CrF$_4$Li$_2$ in C2/m, no. 12; HSE06; density ρ: 2.930 g/cm^3; average nearest-neighbor distance: 1.987 Å; cell length a: 6.112 Å; b-axis lattice constant: 8.160 Å; lattice parameter c: 3.261 Å; lattice parameter β (conventional cell): 98.55 deg
Na3AsS4 in I-42m; r2SCAN; density ρ: 2.116 g/cm^3; average nearest-neighbor distance: 2.396 Å; cell length a: 6.256 Å; lattice parameter c: 10.91 Å; average distance from the Na site to its 4 nearest neighbors: 2.773 Å
AlCo$_3$Ta$_2$ in Cmmm, no. 65; r2SCAN; density ρ: 11.94 g/cm^3; average nearest-neighbor distance: 2.481 Å; cell length a: 4.229 Å; b-axis lattice constant: 13.21 Å; lattice parameter c: 2.818 Å; average distance from the Ta site to its 8 nearest neighbors: 2.636 Å
HfMoNb$_2$S$_8$ in Imm2, no. 44; r²SCAN+D3(BJ); density ρ: 5.059 g/cm^3; average nearest-neighbor distance: 2.456 Å; cell length a: 3.320 Å; b-axis lattice constant: 24.36 Å; lattice parameter c: 5.816 Å; average distance from the Hf site to its 6 nearest neighbors: 2.519 Å